Computed values

low-density non-crystalline InGaZnO4 (mass density 5.53 g/cm³), O atom (bonded to 1 In and 2 Ga; 3.66 Å from the defect) at an O vacancy (charge 0; the missing O was bonded to 2 In and 1 Zn; nearest metals In at 1.6 Å, In at 1.9 Å, Zn at 3.4 Å, Zn at 3.4 Å and Zn at 3.5 Å)
functional: r²SCAN
remark: not checked against measurements; a learned potential made the glass; with the core hole its sign may differ
ΔEB(O 1s, initial state) with respect to the pristine-film O average: -0.08 eV
initial-state chemical shift of the O 1s XPS binding energy from the same atom's defect-free value: 0.01 eV